{"formula": "cubic OsAl", "sg": "No. 221", "case": "dissolved Y, Δμ_i ≤ 0 and vacancy E_f ≥ 0 as the only bounds on the rich limits, no limits from other compounds", "xc": "RPBE on r²SCAN geometries", "remark": "the same calculation in r2SCAN missed its lab check; this route is in doubt", "equilibrium activation energy of diffusion by Os vacancies, from its most stable site (Os-rich) [eV]": 3.78, "equilibrium activation energy of diffusion by Al vacancies, from its most stable site (Os-rich) [eV]": 5.40, "equilibrium activation energy of diffusion by Os vacancies, from its most stable site (Al-rich) [eV]": 2.96, "equilibrium activation energy of diffusion by Al vacancies, from its most stable site (Al-rich) [eV]": 7.48}